Calculated properties

At the LDA level, a Re substitutional on Zr (Re$_{Zr}$) in 1T-ZrTe$_2$ (P-3m1, no. 164) (1-in-9 replacement) (remark: doubtful: the smearing may have much effect on the result) shows a mean density of states in a window of roughly ±0.4 eV centred on E$_F$ of 0.455 states/eV per atom, a net spin magnetization integrated over the cell of 0.001 μ_B and a maximum spin magnetic moment on a single atom of 0.000 μ_B.
At the r2SCAN+rVV10 level, a VMo(110) slab (Pm-3m, no. 221) (d$_{slab}$ = 12.9 Å) shows a mean density of states in a window of roughly ±0.2 eV centred on E$_F$ of 0.850 states/eV per atom.
At the HSE06 level, Ga substituting for Pt (site 1 of 3) in PtPdSi (Pm) (1 in 12) shows a ΔE$_{sub}$ of 2.15 eV.
At the HSE06 level, an atomically thin sheet of ordered GeSe$_{0.5}$Te$_{0.5}$ (Pmc2$_1$, no. 26) (2 layers thick) (remark: doubtful: the cells may differ in a second way, such as a distortion that only some of them made, so their differences needn't come from the stated change) shows a calculated smallest direct gap of 0.906 eV.